Computed values

gaseous Fe(CO)3 (name: tricarbonyliron) was studied in PBE0-D3(BJ)//ωB97X-D3(BJ), where its adiabatic ionization energy equals 7.05 eV.
gaseous InCl2(NC4H8) (name: dichloro(pyrrolidino)indium) was studied in B2GP-PLYP-D3(BJ)//ωB97X-D3(BJ) (remark: not checked against measurements; the ion is at best metastable), where its adiabatic ionization energy equals 7.77 eV.
gaseous BH2(NHtBu) (name: (tert-butylamino)borane) was studied in ωB97M-V//ωB97X-D3(BJ) (remark: not checked against measurements), where its adiabatic ionization energy equals 9.29 eV.
gaseous GeCl(NCMe) (name: (acetonitrile)chlorogermanium) was studied in ωB97M-V//ωB97X-D3(BJ) (remark: not checked against measurements), where its adiabatic ionization energy equals 5.96 eV.
Within ωB97M-V//ωB97X-D3(BJ), gaseous MoCp(CO)2 (name: dicarbonyl(cyclopentadienyl)molybdenum) (remark: a ground state's spin is unsure) is found to have an adiabatic ionization energy of 6.78 eV.
gaseous AlH2(nPr) (name: dihydrido(propyl)aluminium) was studied in r2SCAN-D4//ωB97X-D3(BJ), where its adiabatic ionization energy equals 8.47 eV.
gaseous BFI2 (name: fluorodiiodoborane) was studied in B2GP-PLYP-D3(BJ)//ωB97X-D3(BJ) (remark: not checked against measurements), where its adiabatic ionization energy (the cation is rearranged) equals 9.49 eV, its adiabatic electron affinity equals 0.84 eV and its anion vertical detachment energy equals 2.01 eV.
gaseous Ru(EtCp)Me(CO)2 (name: dicarbonyl(ethylcyclopentadienyl)(methyl)ruthenium) was studied in B2GP-PLYP-D3(BJ)//ωB97X-D3(BJ) (remark: not checked against measurements), where its adiabatic ionization energy equals 7.76 eV, its adiabatic electron affinity equals 0.08 eV and its anion vertical detachment energy equals 0.93 eV.
Within PBE0-D3(BJ)//ωB97X-D3(BJ), gaseous Ga(iPr)3 (name: triisopropylgallium) (remark: not checked against measurements) is found to have an adiabatic ionization energy of 7.25 eV, an adiabatic electron affinity of 0.16 eV and an anion vertical detachment energy of 0.85 eV.
gaseous LaI3 (name: lanthanum triiodide) was studied in B2GP-PLYP-D3(BJ)//ωB97X-D3(BJ) (remark: not checked against measurements), where its adiabatic ionization energy (the cation is rearranged) equals 8.58 eV and its adiabatic electron affinity equals 1.85 eV.
Within CCSD(T)//ωB97X-D3(BJ), gaseous ZrF4 (name: zirconium tetrafluoride) (remark: not checked against measurements) is found to have an adiabatic ionization energy of 14.13 eV, an adiabatic electron affinity of 0.55 eV and an anion vertical detachment energy of 1.84 eV.
Within ωB97M-V//ωB97X-D3(BJ), gaseous HfF4(NCMe) (name: (acetonitrile)tetrafluorohafnium) (remark: not checked against measurements) is found to have an adiabatic ionization energy (the cation is rearranged) of 11.14 eV, an adiabatic electron affinity of 0.72 eV and an anion vertical detachment energy of 2.79 eV.
Within r2SCAN-D4//ωB97X-D3(BJ), gaseous Pt(CO)2 (name: dicarbonylplatinum) is found to have an adiabatic ionization energy of 9.30 eV.
Within ωB97M-V//ωB97X-D3(BJ), gaseous Rh(thf) (name: (tetrahydrofuran)rhodium) (remark: not checked against measurements; a ground state's spin is unsure) is found to have an adiabatic ionization energy of 5.76 eV.
Within CCSD(T)//ωB97X-D3(BJ), gaseous CdBr2 (name: cadmium dibromide) (remark: not checked against measurements) is found to have an adiabatic ionization energy of 10.51 eV, a vertical electron affinity of 0.73 eV, an adiabatic electron affinity of 1.58 eV and an anion vertical detachment energy of 2.60 eV.
gaseous CCl2I2 (name: dichlorodiiodomethane) was studied in PBE0-D3(BJ)//ωB97X-D3(BJ) (remark: not checked against measurements), where its adiabatic ionization energy (the cation is rearranged) equals 9.00 eV, its vertical electron affinity equals 1.18 eV, its adiabatic electron affinity equals 1.95 eV and its anion vertical detachment energy equals 2.78 eV.
gaseous MgF2 (name: magnesium difluoride) was studied in r2SCAN-D4//ωB97X-D3(BJ) (remark: not checked against measurements), where its adiabatic ionization energy equals 12.17 eV, its vertical electron affinity equals 0.46 eV, its adiabatic electron affinity equals 0.83 eV and its anion vertical detachment energy equals 1.43 eV.
gaseous C6H4F (SMILES Fc1[c]cccc1) was studied in ωB97M-V//ωB97X-D3(BJ) (remark: not checked against measurements), where its adiabatic ionization energy equals 8.86 eV.
Within ωB97M-V//ωB97X-D3(BJ), gaseous BFCl (name: chlorofluoroboron) is found to have an adiabatic ionization energy of 7.73 eV.
gaseous Htriaz (name: 1,3-diisopropyltriazene) was studied in B2GP-PLYP-D3(BJ)//ωB97X-D3(BJ) (remark: not checked against measurements; the ion is at best metastable), where its adiabatic ionization energy (the cation is rearranged) equals 7.42 eV.
gaseous GeF3I (name: trifluoroiodogermane) was studied in ωB97M-V//ωB97X-D3(BJ) (remark: not checked against measurements), where its adiabatic ionization energy equals 10.58 eV and its adiabatic electron affinity equals 2.12 eV.
gaseous NFCl2 (name: dichlorofluoroamine) was studied in CCSD(T)//ωB97X-D3(BJ) (remark: not checked against measurements), where its adiabatic ionization energy equals 10.40 eV, its vertical electron affinity equals 0.37 eV and its adiabatic electron affinity (the anion is in loosely held pieces) equals 2.22 eV.
Within B2GP-PLYP-D3(BJ)//ωB97X-D3(BJ), gaseous NF2Br (name: bromodifluoroamine) (remark: not checked against measurements) is found to have an adiabatic ionization energy of 10.82 eV, a vertical electron affinity of 0.54 eV and an adiabatic electron affinity (the anion is in loosely held pieces) of 2.51 eV.
Within r2SCAN-D4//ωB97X-D3(BJ), gaseous AsH2(NHtBu) (name: (tert-butylamino)arsine) (remark: not checked against measurements; the ion is at best metastable) is found to have an adiabatic ionization energy of 7.64 eV.